1. C12H10O2PbS2 (P2_1/c): HSE06 calculated energy band gap 1.88 eV